Compound	Symmetry	Theory	Volume [Å3/atom]
Ti8O13	P-1	HSE06	11